Computed values

Compound  Symmetry  System  Functional  Remark  Result
ZnWN2  P63/mmc  -  MACE-MPA-0 (machine-learned potential)  doubtful: it relaxed to a cell whose proportions differ from the given one's by over 8%  lowest optical phonon frequency at Γ (imaginary shown as negative) -72.64 cm-1
CdGeN2  R-3m  -  MACE-MPA-0 (machine-learned potential)  -  lowest optical phonon frequency at Γ (imaginary shown as negative) 97.44 cm-1
Li2PbSnO4  P-6m2  -  MACE-MPA-0 (machine-learned potential)  -  lowest optical phonon frequency at Γ (imaginary shown as negative) 57.53 cm-1
HfNi4Au  F-43m  -  PBEsol  -  lowest optical phonon frequency at Γ (imaginary shown as negative) 123.6 cm-1
Pd2CuSn  P4/mmm  6 GPa  r2SCAN  -  lowest optical phonon frequency at Γ (imaginary shown as negative) 106.5 cm-1
Mg2Ir4InGe3  P-4m2  -  PET-OMat-S (machine-learned potential)  -  lowest optical phonon frequency at Γ (imaginary shown as negative) 25.01 cm-1
KNaBeGeBr6  R3  -  PET-MAD-S 1.6+D3(BJ) (machine-learned potential)  -  lowest optical phonon frequency at Γ (imaginary shown as negative) 29.74 cm-1
HgPbSe  P3m1  -  LDA  -  lowest optical phonon frequency at Γ (imaginary shown as negative) 64.38 cm-1
HgGeTe  P3m1  -  LDA  -  lowest optical phonon frequency at Γ (imaginary shown as negative) 76.73 cm-1
Ga2TaSbO8  Cmmm  -  PBEsol  -  lowest optical phonon frequency at Γ (imaginary shown as negative) 54.07 cm-1; relative permittivity εr (electronic contribution, averaged over directions) 4.912; directionally averaged long-wavelength refractive index 2.216
Sc3ZnO  Cmcm  -  MACE-MPA-0 (machine-learned potential)  -  lowest optical phonon frequency at Γ (imaginary shown as negative) 98.42 cm-1
LiMgPdSn-type CrFeCoGe  -  -  PBEsol  -  lowest optical phonon frequency at Γ (imaginary shown as negative) 231.2 cm-1
Rb2SrSn2Se4  C2/m  -  MACE-MPA-0 (machine-learned potential)  -  lowest optical phonon frequency at Γ (imaginary shown as negative) 27.93 cm-1
Mg3ErTe4  Cmmm  -  PET-OMat-S (machine-learned potential)  -  lowest optical phonon frequency at Γ (imaginary shown as negative) 40.46 cm-1
Rh2NiAl4  R-3m  -  PET-OMat-S (machine-learned potential)  -  lowest optical phonon frequency at Γ (imaginary shown as negative) 97.72 cm-1
HgSiSe  P3m1  -  LDA  -  lowest optical phonon frequency at Γ (imaginary shown as negative) 92.48 cm-1
MgSi2O5  Cmcm  -  MACE-MPA-0 (machine-learned potential)  -  lowest optical phonon frequency at Γ (imaginary shown as negative) 136.9 cm-1
CBr4 phase II  -  4 GPa  rVV10  -  lowest optical phonon frequency at Γ (imaginary shown as negative) 23.49 cm-1
trigonal Se  P3121  +1.5% [11-20] uniaxial strain  rev-vdW-DF2  -  lowest optical phonon frequency at Γ (imaginary shown as negative) 120.7 cm-1
Ni2HfSi  Pmma  -  MACE-MPA-0 (machine-learned potential)  -  lowest optical phonon frequency at Γ (imaginary shown as negative) -64.46 cm-1
La2YBiO4Te2  Amm2  -  r2SCAN  -  lowest optical phonon frequency at Γ (imaginary shown as negative) 59.34 cm-1
HgCdS2  R3m  -  r2SCAN  -  lowest optical phonon frequency at Γ (imaginary shown as negative) 28.50 cm-1
Sr2GaP2O8F2  P21/c  +1.5% equibiaxial strain in (001), other strain components zero  PET-OMAD-S+D3(BJ) (machine-learned potential)  -  lowest optical phonon frequency at Γ (imaginary shown as negative) 61.79 cm-1
TiV2Cr  Immm  -  HSE06  -  lowest optical phonon frequency at Γ (imaginary shown as negative) 184.5 cm-1